Computed values

With r2SCAN+rVV10, we obtain for a shorted capacitor of wurtzite Al0.67Sc0.33N (0001) between W(110) electrodes (8 cation planes thick, ordered alloy with zigzag chains of the rarer cation, bcc W strained to fit the film, abrupt single-domain model, with 1/3 N removed for each outermost cation at its top interface, polarized toward the top interface, planes counted from the interface that the polarization points away from) (remark: not checked against measurements) a cation ⟨q_Bader⟩ in cation layer 1 of 2.18 e, a cation ⟨q_Bader⟩ in cation layer 2 of 2.22 e, a cation ⟨q_Bader⟩ in cation layer 3 of 2.23 e, a cation ⟨q_Bader⟩ in cation layer 4 of 2.23 e, a cation ⟨q_Bader⟩ in cation layer 5 of 2.23 e and a cation ⟨q_Bader⟩ in cation layer 6 of 2.22 e. With r2SCAN+rVV10, we obtain for a shorted capacitor of wurtzite Al0.67Sc0.33N (0001) between Ti-ended TiN(111) electrodes (8 cation planes thick, ordered alloy with zigzag chains of the rarer cation, rock-salt TiN strained to fit the film, single domain, with Mg in place of all the outermost cations at its top interface, polarized toward the top interface, planes counted from the interface that the polarization points away from) (remark: not checked against measurements; the electrode is strained by up to 5.6%; an interface reacted) a cation ⟨q_Bader⟩ in cation layer 1 of 2.16 e, a cation ⟨q_Bader⟩ in cation layer 2 of 2.24 e, a cation ⟨q_Bader⟩ in cation layer 3 of 2.24 e, a cation ⟨q_Bader⟩ in cation layer 4 of 2.24 e, a cation ⟨q_Bader⟩ in cation layer 5 of 2.24 e and a cation ⟨q_Bader⟩ in cation layer 6 of 2.24 e.